Relaxed structures from a DFT study of interstitial O near the interface of SiO2 on 4H-SiC(11-20)

They can include metastable forms and reference structures, such as a clean host or a free molecule. Learned potentials proposed many of the starting structures, and made any amorphous part.

A periodic cell (C80H4O58Si106, charge -2), relaxed in r2SCAN:
248
Lattice="10.6618 0 0 0 10.0772 0 0.455 0.5969 26.1351" pbc="T T T"
C 8.123 2.112 0.538
Si 2.809 0.165 0.606
C 2.84 2.09 0.589
C 4.574 7.102 0.643
Si 8.124 0.23 0.744
Si 6.363 2.809 0.71
C 6.387 4.662 0.707
Si 4.644 5.203 0.666
Si 6.377 7.655 0.699
C 1.087 9.525 0.747
C 6.422 9.547 0.667
Si 1.044 2.656 0.782
C 0.958 4.546 0.786
Si 9.933 5.361 0.752
C 10.054 7.23 0.752
Si 1.167 7.683 0.875
Si 9.028 2.75 2.114
Si 0.131 0.188 2.211
Si 5.462 0.192 2.158
C 5.487 2.079 2.236
Si 3.728 2.699 2.164
C 3.711 4.58 2.212
C 9.04 4.637 2.25
Si 7.255 5.244 2.211
Si 3.735 7.73 2.223
Si 9.056 7.783 2.227
C 3.687 9.639 2.188
C 0.131 2.073 2.269
Si 1.94 5.185 2.268
C 7.285 7.131 2.26
C 9.027 9.671 2.256
C 1.997 7.056 2.366
Si 2.812 0.189 3.727
C 2.809 2.082 3.731
C 8.146 2.109 3.719
Si 4.601 5.219 3.745
C 6.365 9.642 3.733
Si 8.136 0.216 3.757
Si 1.026 2.702 3.781
Si 6.365 2.714 3.752
C 1.032 4.583 3.808
C 6.371 4.599 3.779
Si 9.919 5.231 3.777
C 4.623 7.121 3.766
C 9.931 7.131 3.788
Si 1.048 7.737 3.807
Si 6.393 7.753 3.761
C 1.04 9.629 3.761
Si 0.143 0.188 5.293
Si 5.474 0.192 5.27
C 0.139 2.079 5.322
C 5.475 2.084 5.303
Si 3.698 2.706 5.271
Si 9.026 2.714 5.273
C 3.702 4.596 5.3
C 9.031 4.6 5.319
Si 1.926 5.223 5.317
Si 7.253 5.229 5.298
C 1.934 7.119 5.343
C 7.265 7.126 5.314
Si 3.711 7.744 5.286
Si 9.035 7.752 5.303
C 3.698 9.634 5.284
C 9.025 9.644 5.305
Si 2.807 0.188 6.817
Si 8.136 0.193 6.829
C 2.804 2.083 6.824
C 8.135 2.087 6.832
Si 1.026 2.706 6.847
Si 6.357 2.709 6.833
C 6.364 4.597 6.848
Si 4.589 5.226 6.829
Si 9.919 5.229 6.841
C 4.594 7.121 6.832
Si 6.369 7.748 6.828
C 1.029 9.636 6.844
C 6.359 9.637 6.827
C 1.033 4.594 6.862
C 9.925 7.125 6.85
Si 1.039 7.746 6.853
Si 10.797 0.191 8.376
C 5.465 2.084 8.382
C 10.794 2.085 8.399
Si 3.687 2.705 8.358
Si 9.019 2.709 8.371
C 3.698 4.594 8.378
C 9.029 4.598 8.383
Si 1.923 5.226 8.388
Si 7.253 5.228 8.373
C 1.927 7.122 8.392
C 7.258 7.123 8.37
Si 3.702 7.744 8.357
Si 9.033 7.748 8.373
C 3.691 9.633 8.366
C 9.021 9.638 8.377
Si 5.467 10.266 8.359
C 2.792 2.078 9.894
C 8.124 2.084 9.919
Si 1.017 2.708 9.94
Si 6.348 2.706 9.921
C 1.034 4.595 9.935
C 6.365 4.595 9.919
Si 4.589 5.222 9.91
Si 9.921 5.227 9.91
C 4.596 7.117 9.886
C 9.928 7.122 9.913
Si 1.037 7.748 9.918
Si 6.371 7.747 9.893
C 1.016 9.64 9.924
C 6.349 9.637 9.904
Si 2.795 10.262 9.9
Si 8.127 10.266 9.906
Si 3.67 2.699 11.424
C 9.038 4.597 11.448
Si 7.26 5.226 11.446
C 7.283 7.122 11.418
Si 3.706 7.731 11.41
Si 9.054 7.752 11.447
C 3.678 9.623 11.443
C 9.008 9.639 11.448
Si 5.444 10.271 11.435
C 5.447 2.086 11.469
C 10.775 2.098 11.509
Si 9.005 2.709 11.458
C 3.699 4.581 11.452
Si 1.932 5.227 11.468
C 1.931 7.122 11.45
Si 10.783 10.275 11.465
C 2.736 2.055 12.907
C 4.649 7.055 12.878
Si 6.385 7.757 12.92
C 8.088 2.064 12.997
Si 6.334 2.708 13.025
C 1.083 4.637 13.043
C 6.38 4.589 13
Si 4.599 5.178 12.996
Si 9.951 5.244 12.966
C 9.955 7.128 12.993
Si 1.073 7.759 13.001
C 0.995 9.636 13.001
C 6.304 9.649 12.964
Si 8.084 10.243 12.98
Si 2.759 10.253 12.975
Si 1.017 2.741 13.064
Si 3.567 2.619 14.432
Si 3.849 7.701 14.371
C 5.352 2.063 14.547
Si 8.975 2.742 14.458
C 9.036 4.62 14.474
Si 7.288 5.317 14.476
C 2.072 7.22 14.518
C 7.262 7.175 14.452
Si 9.02 7.711 14.519
C 3.709 9.541 14.458
C 8.986 9.569 14.462
Si 5.435 10.247 14.545
Si 10.698 10.227 14.513
C 10.721 2.047 14.599
C 3.728 4.519 14.589
Si 1.992 5.343 14.595
H 8.493 9.943 15.367
H 2.869 2.1 15.623
O 4.757 7.283 15.693
O 6.442 5.014 15.835
O 0.957 5.057 15.816
O 9.698 6.923 15.837
O 3.057 9.491 15.789
O 6.191 9.497 15.787
O 5.468 2.702 15.868
Si 10.01 5.311 15.921
Si 6.293 7.85 15.904
O 0.561 9.466 15.858
O 8.453 2.344 15.978
O 0.334 2.421 16.015
Si 4.996 4.3 16.001
Si 1.788 8.409 15.964
Si 9.681 2.785 16.986
O 9.605 4.415 17.221
O 6.993 7.513 17.289
O 1.666 7.58 17.325
O 4.403 4.639 17.444
O 9.674 2.038 18.378
Si 1.728 7.685 18.948
Si 7.068 7.899 18.876
Si 4.514 4.165 18.989
O 3.703 2.788 19.106
O 8.6 8.371 19.132
O 5.889 9.001 19.116
O 3.3 7.993 19.187
O 6.042 3.921 19.381
O 0.577 8.721 19.391
O 3.822 10.391 19.567
O 1.455 6.291 19.735
O 6.552 6.599 19.667
Si 4.437 8.946 19.832
Si 9.313 1.904 19.966
O 3.815 5.222 19.964
Si 3.313 1.669 20.189
Si 9.79 8.877 20.157
O 1.711 1.725 20.349
O 7.808 2.359 20.256
O 9.542 10.464 20.373
Si 6.927 3.625 20.71
O 10.197 2.932 20.838
Si 2.469 5.572 20.789
O 7.706 4.954 21.181
O 1.762 4.233 21.338
Si 6.913 6.384 21.27
Si 1.039 2.784 21.369
O 4.541 8.56 21.392
O 7.59 7.77 21.607
O 9.918 8.183 21.588
O 3.875 1.851 21.681
O 5.994 3.242 21.948
O 2.929 6.54 22.009
O 5.531 6.215 22.134
Si 4.342 7.284 22.375
Si 5.078 2.173 22.703
O 1.138 2.184 22.872
Si 8.786 8.035 22.856
O 5.901 0.846 23.038
O 7.984 9.418 23.33
O 8.309 6.577 23.521
O 4.362 7.847 23.889
Si 7.208 0.553 23.973
O 8.101 1.916 23.96
O 4.482 2.831 24.041
O 10.058 3.65 24.008
O 10.108 8.263 23.983
Si 0.884 3.08 24.194
O 2.218 4.022 24.359
O 7.61 4.419 24.472
Si 8.658 3.218 24.748
Si 7.992 5.977 25.033
Si 3.647 3.667 25.12
Si 3.97 8.345 25.368
Si 10.286 8.968 25.37
O 6.457 10.475 25.445
O 4.323 5.097 25.511
O 0.987 9.931 25.524
O 3.861 9.987 25.465
O 9.487 5.593 25.625
O 7.59 7.547 25.593
O 9.193 10.149 25.592
O 0.784 2.441 25.679
H 6.014 2.865 25.75
O 2.489 7.734 25.719
H 1.937 5.528 26.045

A periodic cell (C80H4O58Si106, charge -1, net moment 1 μB), relaxed in r2SCAN:
248
Lattice="10.6618 0 0 0 10.0772 0 0.455 0.5969 26.1351" pbc="T T T"
C 8.101 2.108 0.526
Si 2.798 0.165 0.631
C 2.814 2.086 0.601
C 6.412 9.517 0.627
Si 8.112 0.212 0.723
Si 4.575 5.19 0.704
C 4.545 7.082 0.657
Si 6.339 7.624 0.669
Si 1.016 2.646 0.781
Si 6.33 2.731 0.756
C 0.932 4.541 0.784
C 6.344 4.603 0.792
Si 9.918 5.361 0.776
C 10.048 7.229 0.763
C 1.082 9.525 0.777
Si 1.168 7.68 0.908
Si 9.015 2.736 2.133
Si 0.119 0.184 2.233
Si 5.445 0.159 2.161
Si 3.695 2.679 2.185
C 3.686 4.562 2.233
C 7.266 7.113 2.228
Si 3.718 7.72 2.248
Si 9.041 7.779 2.241
C 3.673 9.625 2.201
C 9.01 9.665 2.239
C 5.459 2.048 2.253
C 0.112 2.067 2.271
C 9.024 4.628 2.261
Si 1.912 5.174 2.287
Si 7.246 5.23 2.292
C 1.984 7.042 2.384
Si 2.797 0.179 3.748
C 2.79 2.071 3.741
C 8.128 2.099 3.72
C 6.353 9.627 3.725
Si 8.123 0.206 3.761
Si 1.008 2.693 3.796
Si 6.347 2.693 3.775
C 1.015 4.574 3.817
C 6.347 4.583 3.803
Si 4.577 5.211 3.774
Si 9.907 5.223 3.799
C 4.61 7.11 3.775
C 9.913 7.125 3.788
Si 1.033 7.731 3.828
Si 6.377 7.742 3.763
C 1.024 9.621 3.77
Si 0.129 0.182 5.31
Si 5.46 0.18 5.28
C 0.123 2.073 5.327
C 5.459 2.074 5.309
Si 3.681 2.697 5.289
Si 9.012 2.707 5.289
C 3.685 4.587 5.311
C 9.016 4.593 5.325
Si 1.911 5.217 5.336
Si 7.24 5.221 5.325
C 7.251 7.117 5.305
Si 3.697 7.737 5.305
Si 9.021 7.747 5.316
C 3.685 9.626 5.291
C 9.01 9.638 5.3
C 1.92 7.112 5.35
Si 2.794 0.183 6.834
Si 8.123 0.188 6.838
C 2.791 2.078 6.83
C 8.122 2.083 6.833
Si 6.344 2.703 6.848
Si 4.576 5.222 6.848
C 4.583 7.116 6.837
Si 6.357 7.743 6.835
C 1.017 9.632 6.849
C 6.348 9.632 6.823
Si 1.013 2.702 6.862
C 1.02 4.59 6.868
C 6.351 4.591 6.856
Si 9.908 5.225 6.856
C 9.912 7.122 6.85
Si 1.027 7.743 6.869
C 5.454 2.082 8.383
C 10.784 2.083 8.403
Si 3.676 2.704 8.371
Si 9.008 2.708 8.382
C 3.687 4.592 8.384
C 9.018 4.596 8.385
Si 1.912 5.225 8.402
Si 7.243 5.227 8.386
C 1.917 7.121 8.396
C 7.248 7.121 8.366
Si 3.692 7.743 8.371
Si 9.023 7.747 8.383
C 3.68 9.631 8.37
C 9.01 9.636 8.376
Si 5.456 10.264 8.367
Si 10.786 10.267 8.39
C 2.782 2.079 9.898
C 8.115 2.086 9.919
Si 6.339 2.709 9.929
C 1.026 4.597 9.939
C 6.357 4.596 9.921
Si 4.582 5.225 9.922
Si 9.914 5.229 9.919
C 4.588 7.119 9.891
C 9.921 7.124 9.912
Si 1.029 7.75 9.931
Si 6.363 7.748 9.898
C 1.008 9.642 9.928
C 6.341 9.638 9.9
Si 2.785 10.263 9.913
Si 8.118 10.267 9.914
Si 1.008 2.709 9.952
Si 3.663 2.704 11.432
C 9.032 4.602 11.448
C 7.278 7.127 11.411
Si 3.7 7.736 11.424
C 3.671 9.628 11.446
C 9.001 9.644 11.447
Si 5.437 10.276 11.437
C 5.439 2.091 11.466
C 10.768 2.102 11.511
Si 8.998 2.714 11.463
C 3.694 4.586 11.456
Si 1.927 5.232 11.478
Si 7.255 5.232 11.451
C 1.927 7.126 11.455
Si 9.049 7.756 11.453
Si 10.774 10.279 11.476
C 2.728 2.062 12.909
C 4.646 7.064 12.887
Si 6.383 7.765 12.922
C 8.08 2.072 12.991
Si 6.328 2.72 13.023
C 1.081 4.644 13.046
C 6.378 4.599 12.998
Si 4.598 5.188 13.003
Si 9.95 5.255 12.969
C 9.956 7.137 12.989
Si 1.073 7.765 13.014
C 0.989 9.642 13.006
C 6.297 9.657 12.955
Si 2.751 10.259 12.984
Si 8.077 10.25 12.986
Si 1.011 2.748 13.071
Si 3.562 2.632 14.434
Si 8.967 2.755 14.449
C 7.264 7.192 14.437
Si 3.865 7.711 14.398
C 5.344 2.077 14.533
C 9.035 4.632 14.469
Si 7.29 5.339 14.476
C 2.079 7.227 14.531
Si 9.018 7.721 14.521
C 3.701 9.551 14.463
C 8.983 9.579 14.464
Si 10.692 10.233 14.522
Si 5.424 10.266 14.535
C 10.713 2.053 14.599
C 3.728 4.53 14.593
Si 1.994 5.351 14.604
H 8.488 9.942 15.373
H 2.865 2.109 15.624
O 4.79 7.316 15.713
O 6.45 5.023 15.829
O 0.96 5.055 15.82
O 9.727 6.935 15.818
O 3.054 9.499 15.797
O 6.192 9.547 15.768
O 5.47 2.707 15.856
Si 10.012 5.324 15.919
Si 6.336 7.903 15.922
O 0.559 9.471 15.866
O 0.317 2.426 16.015
O 8.432 2.362 15.962
Si 5.011 4.306 15.992
Si 1.786 8.414 15.977
Si 9.656 2.808 16.966
O 9.605 4.429 17.215
O 7.189 7.667 17.215
O 1.671 7.59 17.349
O 4.429 4.625 17.444
O 9.618 2.061 18.361
O 7.184 6.083 18.785
Si 4.512 4.14 18.976
Si 1.742 7.702 18.969
Si 7.243 7.726 18.955
O 8.696 8.554 18.988
O 5.859 8.663 19.014
O 3.612 2.813 19.094
O 3.27 8.069 19.25
O 5.99 3.777 19.449
O 0.643 8.776 19.434
O 4.087 10.429 19.634
O 1.494 6.314 19.791
Si 4.521 8.893 19.833
O 3.899 5.268 19.943
Si 9.351 1.989 19.956
Si 9.814 9.013 20.037
Si 3.37 1.649 20.176
O 9.653 0.496 20.411
O 1.767 1.623 20.388
O 7.861 2.384 20.37
O 10.299 3.027 20.75
Si 6.919 3.626 20.75
O 7.239 7.516 20.68
Si 2.55 5.568 20.782
O 7.712 4.951 21.192
Si 1.11 2.773 21.325
O 1.887 4.195 21.316
O 4.61 8.522 21.411
O 9.779 8.293 21.488
O 3.888 1.948 21.675
Si 7.193 6.371 21.767
O 3.04 6.476 22.043
O 6.045 3.292 22.056
O 5.681 6.265 22.384
Si 4.415 7.277 22.414
Si 5.076 2.209 22.708
O 1.093 2.211 22.858
Si 9.005 8.243 22.887
O 5.889 0.856 23.008
O 8.203 6.83 22.983
O 7.984 9.467 23.191
Si 7.192 0.586 23.926
O 8.084 1.953 23.949
O 4.343 7.89 23.912
O 10.039 3.712 24.03
O 10.176 8.257 24.02
O 4.478 2.801 24.082
Si 0.867 3.102 24.177
O 2.209 4.028 24.363
O 7.6 4.511 24.446
Si 8.643 3.25 24.736
Si 3.627 3.652 25.129
Si 3.944 8.354 25.382
Si 10.313 8.982 25.432
O 6.465 10.442 25.395
O 4.323 5.078 25.526
Si 7.786 5.794 25.461
O 7.457 7.422 25.49
O 3.857 9.993 25.495
O 0.973 9.964 25.553
O 9.153 10.106 25.55
O 0.753 2.453 25.663
H 6.012 2.87 25.738
O 9.395 5.652 25.661
O 2.46 7.745 25.73
H 1.913 5.527 26.046

A periodic cell (C80H4O58Si106), relaxed in r2SCAN:
248
Lattice="10.6618 0 0 0 10.0772 0 0.455 0.5969 26.1351" pbc="T T T"
C 8.107 2.125 0.523
Si 2.807 0.166 0.624
C 2.812 2.086 0.604
C 6.429 9.526 0.626
Si 8.125 0.223 0.718
Si 4.573 5.195 0.713
C 4.556 7.086 0.664
C 10.054 7.234 0.743
Si 6.347 7.633 0.669
Si 1.012 2.643 0.768
Si 6.333 2.736 0.766
C 0.932 4.54 0.769
C 6.339 4.608 0.812
Si 9.923 5.365 0.779
C 1.09 9.526 0.759
Si 1.18 7.682 0.885
Si 9.017 2.742 2.134
Si 0.126 0.184 2.223
Si 5.448 0.162 2.159
Si 3.692 2.68 2.187
C 3.682 4.563 2.23
C 7.272 7.117 2.224
Si 3.719 7.723 2.249
Si 9.047 7.783 2.233
C 3.676 9.627 2.194
C 9.017 9.669 2.228
C 0.112 2.067 2.259
C 5.457 2.05 2.253
C 9.025 4.633 2.26
Si 1.91 5.173 2.278
Si 7.248 5.235 2.304
C 1.983 7.043 2.368
Si 2.797 0.179 3.742
C 2.787 2.071 3.736
C 8.126 2.101 3.713
C 6.353 9.628 3.721
Si 8.123 0.208 3.753
Si 1.006 2.693 3.787
Si 6.344 2.695 3.777
C 1.011 4.574 3.805
C 6.343 4.584 3.805
Si 4.573 5.212 3.77
Si 9.905 5.226 3.797
C 4.609 7.111 3.772
C 9.912 7.127 3.78
Si 1.032 7.732 3.817
Si 6.376 7.745 3.762
C 1.024 9.621 3.76
Si 0.125 0.181 5.3
Si 5.456 0.18 5.278
C 0.117 2.072 5.315
C 5.453 2.073 5.308
Si 3.675 2.697 5.283
Si 9.007 2.707 5.282
C 3.678 4.587 5.298
C 9.009 4.593 5.318
Si 1.905 5.216 5.324
Si 7.234 5.222 5.327
C 1.916 7.112 5.34
C 7.247 7.118 5.306
Si 3.693 7.738 5.301
Si 9.017 7.748 5.31
C 3.682 9.626 5.284
C 9.006 9.638 5.293
Si 2.787 0.182 6.825
Si 8.116 0.187 6.831
C 2.781 2.075 6.821
C 8.113 2.081 6.825
Si 1.004 2.7 6.85
Si 6.336 2.702 6.846
Si 4.567 5.22 6.831
Si 9.897 5.224 6.847
C 4.575 7.115 6.834
C 9.903 7.121 6.846
Si 6.349 7.742 6.837
C 1.009 9.63 6.841
C 6.341 9.63 6.824
C 1.008 4.588 6.85
C 6.341 4.591 6.856
Si 1.018 7.742 6.859
C 5.443 2.079 8.385
C 10.771 2.08 8.391
Si 3.664 2.701 8.36
Si 8.996 2.705 8.372
C 3.672 4.589 8.352
C 9.002 4.593 8.373
Si 1.897 5.222 8.378
Si 7.23 5.224 8.388
C 1.906 7.118 8.388
C 7.236 7.12 8.376
Si 3.681 7.742 8.366
Si 9.01 7.746 8.378
C 3.671 9.629 8.364
C 9 9.634 8.37
Si 5.446 10.261 8.368
Si 10.776 10.264 8.38
C 2.767 2.072 9.887
C 8.1 2.081 9.91
Si 0.993 2.705 9.934
Si 6.325 2.706 9.931
C 1 4.592 9.908
C 6.337 4.594 9.926
Si 4.564 5.222 9.877
Si 9.888 5.226 9.902
C 4.575 7.115 9.891
C 9.903 7.121 9.911
Si 1.014 7.748 9.918
Si 6.349 7.745 9.91
C 0.995 9.638 9.921
C 6.33 9.635 9.91
Si 2.774 10.258 9.901
Si 8.106 10.264 9.907
Si 3.647 2.698 11.414
Si 8.978 2.709 11.449
C 3.665 4.579 11.374
C 8.993 4.596 11.428
Si 1.901 5.23 11.427
C 1.911 7.124 11.445
C 7.258 7.123 11.444
Si 3.686 7.735 11.423
C 3.661 9.622 11.437
C 8.987 9.641 11.444
Si 5.426 10.27 11.448
C 5.425 2.089 11.48
C 10.75 2.096 11.499
Si 7.224 5.227 11.469
Si 9.03 7.755 11.451
Si 10.762 10.276 11.465
C 2.717 2.049 12.901
Si 4.545 5.186 12.896
Si 9.915 5.251 12.923
C 4.626 7.058 12.902
C 8.062 2.068 12.985
Si 0.995 2.74 13.049
Si 6.309 2.72 13.041
C 1.018 4.637 12.967
C 9.933 7.134 12.992
Si 1.056 7.772 12.996
Si 6.362 7.753 12.96
C 0.981 9.642 13.003
C 6.287 9.646 12.981
Si 8.065 10.246 12.978
Si 2.75 10.251 12.969
C 6.336 4.6 13.052
C 3.536 4.513 14.349
Si 3.535 2.625 14.429
Si 8.965 2.752 14.425
C 9.045 4.628 14.432
Si 3.857 7.709 14.421
Si 7.305 5.315 14.532
Si 1.873 5.365 14.485
C 2.058 7.237 14.518
C 7.228 7.178 14.525
Si 8.999 7.715 14.525
C 3.704 9.557 14.46
C 8.969 9.572 14.456
Si 10.68 10.227 14.516
C 10.706 2.047 14.592
C 5.336 2.08 14.574
Si 5.434 10.258 14.567
O 4.388 5.03 15.37
H 8.478 9.954 15.358
H 2.873 2.174 15.669
O 0.93 5.066 15.771
O 9.68 6.933 15.847
O 4.76 7.458 15.795
O 2.999 9.546 15.762
O 6.245 9.571 15.827
O 8.425 2.361 15.94
O 5.556 2.634 15.923
Si 9.99 5.321 15.892
Si 1.766 8.428 15.949
O 0.514 9.458 15.877
O 0.306 2.425 16.013
Si 6.309 7.924 15.998
O 6.835 4.902 16.055
Si 5.409 4.207 16.308
Si 9.639 2.816 16.944
O 9.598 4.436 17.205
O 1.729 7.608 17.332
O 6.971 7.564 17.444
O 4.74 4.5 17.71
O 9.531 2.087 18.35
Si 1.849 7.721 18.933
Si 7.231 8.115 18.962
O 8.689 8.843 19.017
O 3.443 7.923 19.2
O 5.939 9.072 19.229
Si 4.778 4.153 19.254
O 4.322 2.635 19.446
O 0.744 8.83 19.377
O 6.323 4.291 19.642
O 3.637 10.319 19.687
O 1.53 6.382 19.797
Si 4.463 8.97 19.884
Si 9.372 2.073 19.953
Si 9.952 9.163 20.008
O 3.829 5.128 20.084
O 1.853 2.106 20.239
O 7.267 7.021 20.159
Si 3.398 1.672 20.32
O 9.884 0.635 20.424
O 7.862 2.337 20.447
O 10.255 3.205 20.682
Si 7.03 3.627 20.929
Si 2.525 5.66 20.862
Si 1.05 2.997 21.323
O 9.817 8.38 21.405
O 4.657 8.618 21.445
O 1.723 4.443 21.532
O 7.879 4.845 21.544
Si 7.244 6.33 21.633
O 3.767 1.699 21.886
O 5.883 3.226 21.968
O 3.064 6.62 22.052
O 5.714 6.329 22.188
Si 4.47 7.345 22.418
Si 5.032 2.131 22.771
O 1.026 2.275 22.786
O 8.137 7.051 22.767
Si 9.058 8.367 22.823
O 5.935 0.839 23.024
O 8.096 9.622 23.113
Si 7.251 0.644 23.941
O 8.081 2.042 23.936
O 4.461 7.879 23.937
O 10.055 3.771 24.043
O 10.185 8.278 23.983
O 4.521 2.795 24.134
Si 0.869 3.121 24.159
O 2.239 4.004 24.343
O 7.599 4.569 24.444
Si 8.657 3.316 24.752
Si 3.636 3.651 25.152
Si 3.978 8.359 25.389
Si 10.316 8.99 25.416
O 6.504 10.457 25.387
O 4.329 5.084 25.526
Si 7.773 5.807 25.506
O 7.457 7.431 25.471
O 0.977 9.968 25.533
O 3.883 9.999 25.485
O 9.155 10.122 25.527
O 0.76 2.451 25.636
H 6.026 2.886 25.738
O 9.385 5.662 25.673
O 2.484 7.756 25.702
H 1.911 5.53 26.03

A periodic cell (C80H4O58Si106, charge +1, net moment 1 μB), relaxed in r2SCAN:
248
Lattice="10.6618 0 0 0 10.0772 0 0.455 0.5969 26.1351" pbc="T T T"
C 8.103 2.128 0.523
Si 2.804 0.172 0.62
C 2.809 2.09 0.602
C 6.425 9.528 0.623
Si 8.122 0.227 0.715
Si 4.568 5.198 0.708
C 4.551 7.089 0.664
C 10.05 7.237 0.744
Si 6.343 7.634 0.665
Si 1.009 2.646 0.764
Si 6.329 2.738 0.762
C 0.927 4.543 0.768
C 6.334 4.61 0.81
Si 9.918 5.368 0.775
C 1.086 9.529 0.757
Si 1.176 7.682 0.884
Si 9.013 2.744 2.13
Si 0.122 0.187 2.223
Si 5.445 0.165 2.156
Si 3.689 2.683 2.182
C 3.678 4.566 2.23
C 7.268 7.119 2.223
Si 3.716 7.726 2.246
Si 9.043 7.785 2.231
C 3.671 9.629 2.193
C 9.013 9.671 2.229
C 0.108 2.069 2.258
C 5.454 2.053 2.252
C 9.021 4.634 2.26
Si 1.905 5.176 2.274
Si 7.243 5.237 2.299
C 1.98 7.046 2.369
Si 2.795 0.182 3.74
C 2.784 2.073 3.736
C 8.122 2.102 3.713
C 6.35 9.63 3.72
Si 8.119 0.21 3.752
Si 1.003 2.695 3.783
Si 6.341 2.697 3.773
C 1.007 4.576 3.805
C 6.339 4.586 3.806
Si 4.569 5.215 3.766
Si 9.902 5.228 3.793
C 4.606 7.113 3.772
C 9.909 7.128 3.78
Si 1.029 7.734 3.816
Si 6.373 7.746 3.759
C 1.022 9.623 3.759
Si 0.122 0.184 5.298
Si 5.453 0.182 5.276
C 0.114 2.073 5.315
C 5.45 2.074 5.308
Si 3.672 2.699 5.279
Si 9.004 2.709 5.279
C 3.675 4.588 5.299
C 9.006 4.594 5.319
Si 1.902 5.219 5.32
Si 7.231 5.224 5.323
C 1.913 7.113 5.341
C 7.244 7.119 5.306
Si 3.69 7.739 5.299
Si 9.014 7.749 5.308
C 3.679 9.627 5.285
C 9.004 9.639 5.293
Si 2.785 0.183 6.823
Si 8.114 0.188 6.829
C 2.779 2.076 6.821
C 8.11 2.081 6.826
Si 1.002 2.703 6.846
Si 6.335 2.704 6.842
Si 4.565 5.223 6.827
Si 9.896 5.227 6.843
C 4.574 7.116 6.834
C 9.902 7.122 6.846
Si 6.347 7.744 6.835
C 1.008 9.631 6.841
C 6.339 9.631 6.825
C 1.006 4.589 6.851
C 6.338 4.591 6.857
Si 1.017 7.743 6.857
C 5.44 2.079 8.385
C 10.768 2.08 8.391
Si 3.663 2.703 8.354
Si 8.995 2.707 8.367
C 3.67 4.59 8.353
C 9 4.593 8.374
Si 1.896 5.225 8.374
Si 7.23 5.227 8.383
C 1.905 7.12 8.389
C 7.236 7.12 8.376
Si 3.68 7.743 8.364
Si 9.01 7.747 8.377
C 3.67 9.629 8.364
C 8.999 9.634 8.371
Si 5.445 10.261 8.366
Si 10.774 10.265 8.377
C 2.764 2.072 9.886
C 8.098 2.081 9.912
Si 0.991 2.709 9.928
Si 6.326 2.708 9.921
C 1 4.594 9.908
C 6.335 4.594 9.927
Si 4.564 5.225 9.872
Si 9.889 5.228 9.898
C 4.575 7.116 9.892
C 9.904 7.122 9.912
Si 1.014 7.749 9.916
Si 6.349 7.744 9.908
C 0.995 9.639 9.921
C 6.331 9.634 9.91
Si 2.773 10.259 9.898
Si 8.106 10.264 9.905
Si 3.645 2.701 11.405
Si 8.977 2.712 11.444
C 3.665 4.581 11.375
C 8.994 4.596 11.43
Si 1.901 5.233 11.424
C 1.912 7.126 11.446
C 7.261 7.121 11.445
Si 3.686 7.736 11.421
Si 9.033 7.755 11.449
C 3.663 9.623 11.438
C 8.989 9.641 11.443
Si 5.427 10.266 11.445
C 5.421 2.086 11.48
C 10.748 2.097 11.5
Si 7.227 5.227 11.463
Si 10.762 10.277 11.463
C 2.716 2.051 12.9
Si 4.548 5.188 12.893
Si 9.917 5.254 12.925
C 4.63 7.063 12.906
C 8.059 2.065 12.992
Si 0.991 2.746 13.044
Si 6.311 2.719 13.019
C 1.021 4.641 12.967
C 9.935 7.137 12.994
Si 6.371 7.747 12.961
Si 1.058 7.775 12.994
C 0.982 9.646 13.002
C 6.292 9.642 12.979
Si 8.072 10.244 12.979
Si 2.75 10.254 12.963
C 6.334 4.594 13.055
Si 3.524 2.637 14.422
Si 8.967 2.757 14.431
C 3.541 4.519 14.35
C 9.05 4.63 14.435
Si 3.87 7.699 14.433
Si 7.312 5.311 14.537
Si 1.876 5.372 14.483
C 7.231 7.173 14.53
C 2.067 7.251 14.52
Si 9.005 7.715 14.529
C 3.698 9.572 14.472
C 8.973 9.573 14.459
Si 10.685 10.231 14.517
C 5.332 2.069 14.596
C 10.71 2.05 14.592
Si 5.464 10.241 14.566
O 4.4 5.025 15.367
H 8.487 9.959 15.363
H 2.883 2.182 15.674
O 0.938 5.077 15.772
O 9.689 6.937 15.848
O 4.765 7.46 15.804
O 3.009 9.559 15.752
O 6.256 9.562 15.832
O 8.434 2.36 15.944
O 5.59 2.625 15.9
Si 9.996 5.324 15.899
O 0.524 9.472 15.879
O 0.313 2.432 16.004
Si 6.322 7.913 16.014
Si 1.766 8.436 15.961
O 6.84 4.888 16.058
Si 5.412 4.204 16.316
Si 9.647 2.815 16.953
O 9.607 4.436 17.206
O 1.739 7.614 17.334
O 6.982 7.547 17.45
O 4.724 4.462 17.707
O 9.545 2.081 18.351
Si 1.851 7.721 18.944
Si 7.238 8.105 18.973
O 8.693 8.834 19.015
O 3.444 7.922 19.198
O 5.942 9.059 19.22
Si 4.772 4.148 19.265
O 0.744 8.83 19.374
O 4.299 2.64 19.463
O 6.323 4.283 19.629
O 3.652 10.316 19.682
O 1.528 6.38 19.799
Si 4.47 8.964 19.886
Si 9.373 2.068 19.958
Si 9.952 9.158 20.012
O 3.838 5.152 20.07
O 1.839 2.074 20.245
O 7.27 7.013 20.168
Si 3.389 1.658 20.331
O 9.879 0.629 20.427
O 7.859 2.332 20.436
O 10.254 3.202 20.684
Si 7.026 3.62 20.922
Si 2.529 5.657 20.861
Si 1.05 2.985 21.323
O 9.816 8.372 21.407
O 4.663 8.61 21.444
O 1.742 4.424 21.517
O 7.873 4.834 21.544
Si 7.244 6.321 21.643
O 3.756 1.683 21.896
O 5.87 3.216 21.951
O 3.063 6.614 22.055
O 5.714 6.322 22.196
Si 4.47 7.339 22.42
Si 5.026 2.126 22.769
O 1.02 2.272 22.789
O 8.141 7.04 22.775
Si 9.058 8.36 22.824
O 5.933 0.837 23.024
O 8.093 9.614 23.116
Si 7.25 0.641 23.937
O 8.081 2.038 23.936
O 4.459 7.879 23.938
O 10.051 3.775 24.043
O 10.186 8.277 23.984
O 4.522 2.799 24.131
Si 0.864 3.122 24.158
O 2.233 4.006 24.343
O 7.593 4.567 24.443
Si 8.653 3.316 24.746
Si 3.633 3.655 25.145
Si 3.974 8.362 25.385
Si 10.312 8.99 25.415
O 6.503 10.459 25.387
O 4.323 5.088 25.526
Si 7.769 5.809 25.5
O 7.452 7.434 25.471
O 0.974 9.972 25.538
O 3.879 10.002 25.484
O 9.155 10.124 25.528
O 0.755 2.453 25.637
H 6.022 2.883 25.737
O 9.379 5.665 25.672
O 2.48 7.759 25.703
H 1.906 5.533 26.028
